First-principles data

| Formula | Symmetry | Case | Theory | Remark | Result |
|---|---|---|---|---|---|
| monoclinic KZrO3 | C2/m, no. 12 | - | DFT (PBEsol) | - | ⟨ε∞⟩ 3.961; n∞ (orientational average) 1.990 |
| ScGaSe2O6F2 | Pm | - | DFT (PBEsol) | doubtful | hole effective mass (harmonic mean over directions) 2.130 m_0 |
| Sb3O4Br | P4/mmm | - | HSE06 hybrid DFT | - | average electron effective mass 0.27 m_0 |
| KSbTe2 | R-3m | - | M06-SX | - | theoretical lowest direct bandgap 1.851 eV |
| MgZrPdZn | F-43m | - | MS2 | - | ΔEf -0.5 eV/atom |
| tetragonal SrMg2PtGe | I4mm, no. 107 | - | DFT-LDA | - | atomic volume 21 Å³/atom |
| trigonal PtNiCuAl3 | P3m1, no. 156 | uniaxial [1-100] strain of +1.2% | r2SCAN+rVV10 | - | near-Fermi-level density of states (DOS, window half-width ≈ 0.2 eV) 0.237 states/eV per atom; longitudinal stress in uniaxial tension (+) or compression (−) 1.545 GPa |
| tetragonal MnRh2Al3 | P4/mmm, no. 123 | under biaxial strain of +2% in the (110) plane | r2SCAN meta-GGA | - | min. optical phonon freq. at Γ (imag. as negative) 105.6 cm-1 |